r²SCAN+U predicts that monoclinic Mn₂SiF₈ in C2/m has a maximum integrated spin magnetization within an atomic sphere of 4.25 Bohr magnetons.